First-principles data

- wurtzite AlN alloyed with Ca and V at 16.7% and 8.33% of the cation sites, respectively, stress-free, one quasi-random Al36Ca8V4N48 cell, uniform polarization reversal through the layered hexagonal structure: LDA (remark: not checked against measurements) switching barrier E$_b$ 173.7 meV per formula unit, relative energy of the reversed state (initial state = 0, dopants not redistributed) 18.5 meV per formula unit, switched charge density along c divided by two (P$_s$) 127.1 μC/cm²
- the (211) twin boundary in rutile TiO2: HSE06 (remark: not checked against measurements; may depend on the cell's size) work of separation 1.39 J m-2
- a-WO$_3$ with 4.1 OH/nm² (W native oxide model), reaction O-H* + Ru(C6H6)(chd) → O-Ru(chd)(C6H6·H)* (Ru(C6H6)(chd) = (benzene)(1,3-cyclohexadiene)ruthenium), 1.46 nm² cell, gas at 10 Pa: transition-state theory on optB88-vdW//r²SCAN+rVV10 (remark: r2SCAN+rVV10 missed its lab check on sticking probabilities; a lower path may exist; one patch of a glass that a learned potential made; with estimated vibrations) log10 of the first-order rate constant for reaction of the adsorbed species, in s⁻¹, at 250 °C 3.3
- B–O bond cleavage in B(OH)$_2$-OSi(OH)$_3$ (a borosilicate glass cluster model) by H$_3$PO$_4$ in aqueous solution, 2 further explicit waters, etchant at 1 mol/L, associative path: r²SCAN-D4/SMD//B3LYP-D4 (remark: this method missed its lab check; in ωB97M-V/SMD it lies below a neighboring minimum, so is no barrier from that side) ΔG of TS2 vs. separated reactants (H transfer, 25 °C) 33.9 kJ/mol
- gas-phase reaction Ga(SiH3)Cl2 → GaCl2 + SiH3: a collision-limit estimate on r²SCAN-D4//PBE0-D3(BJ) (remark: not checked against measurements) log10 k$_∞$ (s⁻¹), upper bound, 200 °C -12.2, log10 k$_∞$ (s⁻¹), upper bound, 300 °C -7.0, log10 k$_∞$ (s⁻¹), upper bound, 400 °C -3.4
- amorphous Al$_2$O$_3$ with 7.2 OH/nm², reaction [C6H6N]* + W(CO)6 → [C6H6N]W(CO)5* + CO at a full inhibitor layer of aniline (bound by aniline + OH* → C6H6N* + H2O; 4.5 per nm²), 1.11 nm² cell: r²SCAN+rVV10 (remark: not checked against measurements; a structure isn't fully relaxed; from a constrained structure, not a true saddle; one patch of a glass that a learned potential made; the slab has a lower form) TS energy relative to separated reactants 4.48 eV, surface reaction barrier starting from the adsorbed state 4.83 eV
- amorphous silicon nitride with 20 at.% incorporated H (SiN:H, simulated as Si$_{44}$N$_{62}$H$_{26}$), one H2O molecule, at one cell's bottleneck, in a ring of 9 Si and 9 N atoms, centred 1.7 Å from the nearest atom of the undisturbed glass, closest contact H to H 1.36 Å, at the transition state: r²SCAN+rVV10 (remark: the glass is a bond-switching model; for the intact gas, which may also react with the glass) QTAIM charge of the molecule -0.06 e, maximum intramolecular bond distance 0.992 Å, max. glass-atom displacement 1.01 Å, deformation energy of the glass 0.56 eV
- monoclinic hafnia, C-for-O substitution adjacent to interstitial H ($\mathrm{C_{O}}$–$\mathrm{H_{i}}$), on the O site with 3 Hf neighbours at a mean 2.08 Å, net spin 0 μB at charge +3 and 1 μB at charge +2, in a metastable form at charge +3: HSE06 (remark: it has rearranged away from the named sites; one charge is never the lowest (negative U)) (3+/2+) triple donor level above the valence band 2.43 eV, (3+/2+) triple donor level below the conduction band 3.29 eV
- diamond cubic Si (space group Fd-3m), Ge on Si's site next to a vacancy of Si, in its lowest form at each charge: DD-r²SCAN lowest principal value of the defect elastic dipole, q = +1, Fermi energy at the valence-band maximum (expansion positive) -8.0 eV, middle principal elastic dipole moment at charge +1, Fermi level at VBM (sign convention: positive expands the crystal) -6.3 eV, largest eigenvalue of the defect force-dipole tensor at charge +1, with the Fermi level at the valence band edge (positive when the defect expands the lattice) 2.6 eV
- gallium nitride (GaN) (space group No. 186), ordered alloy with Al substituting for 1 of 4 Ga atoms, wurtzite structure, neutral Ga3AlN4 cell of symmetry P3m1, Al fills whole (0001) planes, in tension along [0001], other stresses relaxed: PBEsol true stress at 14.3% tensile strain 35.3 GPa, true stress at 15% tensile strain 35.2 GPa, true stress at 16.2% tensile strain 34.3 GPa, true stress at 17.5% tensile strain 31.4 GPa
- aqueous cleavage of the Si-N bond of Si(OPO(OH)2)(OH)2-NHSiH3 (a cluster model of nitride in phosphoric acid) by HF2⁻, 3 further explicit waters, etchant at 1 mol/L, an alternative to the lowest path found, associative path: PBE0-D3(BJ)/SMD//B3LYP-D4 (remark: this method missed its lab check; ωB97M-V's Si-N barriers are far below those from measured etch rates) ΔG‡ at 25 °C (maximum rise in G from the reactants or any prior minimum) 36.7 kJ/mol
- amorphous Si3N4 with 4.3 NH2 and 4.3 NH per nm², reaction N-H* + Ru(acac)3 → N-Ru(acac)2* + Hacac (Ru(acac)3 = tris(acetylacetonato)ruthenium) at a full inhibitor layer of acetic acid (bound by AcOH + NH2* → C2H3O2* + NH3; 4.3 per nm²), 1.16 nm² cell, gas at 10 Pa: transition-state theory on rev-vdW-DF2//r²SCAN+rVV10 (remark: not checked against measurements; from a constrained structure, not a true saddle; its edge-sharing tetrahedra may be unusually reactive; one patch of a glass that a learned potential made; the slab has a lower form; with estimated vibrations) log10 of the probability of reaction per gas-surface collision at 250 °C -39.7